DFT results

We ran HSE06 on an orthorhombic Hf1 In2 O5(001) slab (space group Cmcm) (5.4 Å thin film) and found that its IP is 6.29 eV.
When a monoclinic Ag1 La3 O6(110) slab (space group P2/m) (9.5 Å thin film) is calculated with HSEsol, the IP is 6.36 eV.
We ran N12-SX on the (100) surface of MgSeO4 (space group I-4) (10.8 Å film) and found that its IP is 9.84 eV.
When a cubic Cs1 H6 K1 Si1(110) slab (space group F-43m) (5.7 Å thin film) is calculated with r2SCAN, the IP is 4.30 eV.